Simulation summary

Q: What does DFT-PBEsol give for Na4InI5 [Immm] (on the lattice of Na4AgI5)?
A: The lowest optical phonon frequency at Γ (imaginary shown as negative) is 20.13 cm^-1.

Task: estimate the PBEsol+D3(BJ) result for YTeF [P63mc].
Answer: lowest optical phonon frequency at Γ (imaginary shown as negative) 27.73 cm^-1

Task: estimate the PET-OMAD-S (machine-learned potential) result for V4AuSnC2 [P-6m2].
Answer: lowest optical phonon frequency at Γ (imaginary shown as negative) 68.26 cm^-1

Task: estimate the DFT-PBEsol result for LuAuSSe [R-3m] (on the lattice of LuAgSSe).
Answer: lowest optical phonon frequency at Γ (imaginary shown as negative) -73.69 cm^-1